Calculated properties

When M-type LuO4Ta (+2% (100) biaxial strain, out-of-plane dimension fixed) is calculated with DFT (PBEsol) (remark: doubtful), the mean electron mass is 1.44 m_e.
When Ge6SSeTe4 (P-3m1, No. 164) is calculated with revTPSS, the calculated band gap is 0.28 eV.
When AlTaNb2W4 (C2/m) is calculated with PET-OMat-S (machine-learned potential), the shear modulus (Hill average) is 81.88 GPa, the Young's modulus (Hill average) is 218.9 GPa, the Poisson's ratio (Hill average) is 0.337, the longitudinal speed of sound in a polycrystal is 4.879 km/s, the transverse speed of sound in a polycrystal is 2.422 km/s and the elastic Debye temperature is 316.0 K.
When C10H6O6 (C2/c, No. 15) (under 3 GPa pressure) is calculated with HSE06+D3, the longest distance from H to its first shell of neighbours is 1.075 Å and the change in volume is -13.32 %.
We ran PET-MAD-S 1.6 (machine-learned potential) on F6WY (Fm-3m, No. 225) (remark: without LO-TO splitting) and found that its top optical phonon is 590 cm-1.
When Ge2H8NO2P (P21/c) is calculated with PBEsol+D3(BJ), the calculated band gap is 3.24 eV.
We ran DFT (PBEsol) on Be4Se5TeZn2 (P3m1, No. 156) (+0.5% (0001) biaxial strain) and found that its volume is 19.8 Å³/atom.
We ran SevenNet-l3i5 (machine-learned potential) on AuCo4Sn5 (P4/mmm, No. 123) and found that its energy of formation is 0.10 eV/atom.
When Ca2Pd6Ga (C2/m) (+2% uniaxial strain along [100], other dimensions held) is calculated with r2SCAN meta-GGA, the mean distance to the nearest neighbour is 2.597 Å, the shortest distance from Pd to its first shell of neighbours is 2.474 Å and the longest distance from Pd to its first shell of neighbours is 3.249 Å.
When GeK2PbSnTe4 (Cm, No. 8) is calculated with mBEEF, the onset of strong absorption (10 per μm) is 1.389 eV, the reflectance at 589 nm is 34.57 %, the refractive index at 589 nm is 3.371, the extinction coefficient at 589 nm is 1.226, the refractive index at 193 nm is 1.143 and the extinction coefficient at 193 nm is 1.536.
When Br7ClCr2 (Cm, No. 8) is calculated with PBE0-1/3, the largest spin moment on one atom is 2.958 μB.
When Fe2AuPdNi4 (P4/mmm) is calculated with SevenNet-0 (machine-learned potential), the shear modulus (Hill average) is 38.88 GPa, the Young's modulus (Hill average) is 105.6 GPa, the elastic constant C11 is 149.1 GPa, the elastic constant C12 is 96.02 GPa, the elastic constant C13 is 120.5 GPa and the elastic constant C33 is 158.3 GPa.